Simulation summary

When bis(tert-butylimido)bis(dimethylamido)molybdenum adsorbed on a full inhibitor layer of acetylacetone (enol) (bound by Hacac + OH* → C5H7O2* + H2O; 3.6 per nm²), less one molecule per cell, on a-Al2O3 (7.2 OH/nm²) (lateral cell area: 1.11 nm²) is calculated with r2SCAN+rVV10 (remark: crowded by its periodic images; one patch of a glass that a learned potential made; the slab has a lower form), the shortest H–H distance between the molecule and the surface is 2.00 angstrom, the vertical position of the precursor's Mo atom relative to the topmost non-hydrogen atom of the unperturbed layer, positive above is 0.8 angstrom and the net QTAIM (Bader) charge of the adsorbed species is 0.02 e.
We ran r2SCAN+rVV10 on (2,4-dimethylpentadienyl)(ethylcyclopentadienyl)ruthenium adsorbed on a full inhibitor layer of butanal (bound by butanal → C4H8O*; 0.9 per nm²) on a-Si3N4 surface bearing 4.3 NH2 groups and 4.3 NH groups per nm² (lateral cell area: 1.16 nm²) (remark: crowded by its periodic images; one patch of a glass that a learned potential made; the slab has a lower form) and found that its shortest H–H distance between the molecule and the surface is 1.96 angstrom, its vertical position of the precursor's Ru atom relative to the topmost non-hydrogen atom of the unperturbed layer, positive above is -1.6 angstrom and its net QTAIM (Bader) charge of the adsorbed species is 0.02 e.
We ran r2SCAN+rVV10 on Si3H8 adsorbed on a-SiO2 (4.1 OH/nm²) (lateral cell area: 1.45 nm²) (remark: one patch of a glass that a learned potential made; the slab has a lower form) and found that its shortest H–H distance between the molecule and the surface is 1.86 angstrom.
We ran r2SCAN+rVV10 on H2 adsorbed on a full inhibitor layer of benzenethiol (bound by PhSH → C6H5* + S* + ½ H2; 2.0 per nm²) on pristine Mo(110) (lateral cell area: 1.54 nm²) and found that its shortest H–H distance between the molecule and the surface is 2.39 angstrom and its net QTAIM (Bader) charge of the adsorbed species is -0.01 e.
When SiH4 adsorbed on a-Si2N2O with mixed termination (1.7 NH2 + 3.4 OH + 3.4 NH per nm²) (lateral cell area: 1.18 nm²) is calculated with r2SCAN+rVV10 (remark: one patch of a glass that a learned potential made; the slab has a lower form), the shortest H–H distance between the molecule and the surface is 2.20 angstrom and the net QTAIM (Bader) charge of the adsorbed species is 0.01 e.
We ran r2SCAN+rVV10 on H2 adsorbed on AlN(0001), with NH2 on three in four of the top Al atoms and NH3 on the rest, carrying the product of Mo(CO)6 → Mo(CO)5* + CO (lateral cell area: 1.00 nm²) (remark: the polar slab has an unscreened field) and found that its shortest H–H distance between the molecule and the surface is 2.68 angstrom and its net QTAIM (Bader) charge of the adsorbed species is 0.00 e.
When butanethiol adsorbed on θ-TaN(0001), with a full layer of NH in the places of the next N (lateral cell area: 0.89 nm²) is calculated with r2SCAN+rVV10 (remark: a structure isn't fully relaxed), the shortest H–H distance between the molecule and the surface is 1.95 angstrom and the net QTAIM (Bader) charge of the adsorbed species is -0.02 e.
When bis(cyclopentadienyl)dihydridomolybdenum adsorbed on a-TiO2 (4.1 OH/nm²) (lateral cell area: 1.46 nm²) is calculated with r2SCAN+rVV10 (remark: one patch of a glass that a learned potential made), the shortest H–H distance between the molecule and the surface is 1.47 angstrom, the maximum Mo-C bond elongation upon adsorption is 3 % and the net QTAIM (Bader) charge of the adsorbed species is 0.15 e.
When H2 adsorbed on a full inhibitor layer of (dimethylamino)trimethylsilane (bound by SiMe3(NMe2) + H* → SiC3H9* + C2H7N; 3.9 per nm²) on a-Ta2O5 (4.7 OH/nm²) (lateral cell area: 1.27 nm²) is calculated with r2SCAN+rVV10 (remark: one patch of a glass that a learned potential made; the slab has a lower form), the shortest H–H distance between the molecule and the surface is 2.67 angstrom and the net QTAIM (Bader) charge of the adsorbed species is 0.00 e.
When H2 adsorbed on a full inhibitor layer of trimethoxy(propyl)silane (bound by Si(nPr)(OMe)3 + H* → SiC5H13O2* + CH4O; 2.5 per nm²) on a-HfO2 (6.7 OH/nm²) (lateral cell area: 1.19 nm²) is calculated with r2SCAN+rVV10 (remark: one patch of a glass that a learned potential made; the reference surface relaxed to a lower form), the shortest H–H distance between the molecule and the surface is 2.67 angstrom and the net QTAIM (Bader) charge of the adsorbed species is 0.00 e.